1. Cu4Al3 in R3m, (11-20) surface, 5.4 Å film: HSE06 calculated Eg 0.00 eV; vs measured: bulk Cu4Al3 (monoclinic): band gap 0 eV (metallic, no gap)
2. Pb3Sn2SSe4 in I4/mmm, V_Pb[0] (next to 4 S and 2 Se), simulation box of 30 atoms: r2SCAN calculated E_LUMO − E_HOMO 0.000 eV
3. Ti5In11 in P4mm, Hg_In (site 1 of 7), 1 in every 22 substituted: PET-OMAD-S (machine-learned potential) ΔE_sub 0.06 eV
4. Sr2P2O7 in C2/m, (110) surface, 17.0 Å film: PBEsol E_vac − E_VBM 5.52 eV